ZrBeSi (P63/mmc), spin-orbit: if heavy
functional: r2SCAN
phonon-limited resistivity at 300 K along the most conductive direction (r2SCAN, with any spin-orbit correction): 14.10 μΩ-cm
ratio of worst-direction to best-direction resistivity in r2SCAN, after any SOC correction: 1.06
phonon-limited resistivity at 77 K from the Ziman formula (r2SCAN, including any spin-orbit correction): 1.23 μΩ-cm
r2SCAN phonon-limited temperature coefficient of resistivity α at 300 K with any correction for spin-orbit coupling: 0.437 % per K
electron Drude lifetime τD at T = 300 K from r2SCAN, with spin–orbit correction if any: 48.9 fs
ωp (r2SCAN + SOC correction, if any): 2.61 eV

Nb3Si2 (P4/mbm)
functional: r2SCAN
phonon-limited resistivity at 300 K along the most conductive direction (r2SCAN, with any spin-orbit correction): 36.54 μΩ-cm

Zr2Ga (I4/mcm), spin-orbit: if heavy
functional: r2SCAN
phonon-limited resistivity at 300 K along the most conductive direction (r2SCAN, with any spin-orbit correction): 26.47 μΩ-cm
ratio of worst-direction to best-direction resistivity in r2SCAN, after any SOC correction: 1.90
Ziman resistivity ρe-ph at T = 77 K: 6.42 μΩ-cm
r2SCAN phonon-limited temperature coefficient of resistivity α at 300 K with any correction for spin-orbit coupling: 0.357 % per K
electron Drude lifetime τD at T = 300 K from r2SCAN, with spin–orbit correction if any: 7.5 fs
ωp (r2SCAN + SOC correction, if any): 4.10 eV

B₁₀N₂Ti₇ (P6̄m2)
functional: r2SCAN
phonon-limited resistivity at 300 K along the most conductive direction (r2SCAN, with any spin-orbit correction): 22.88 μΩ-cm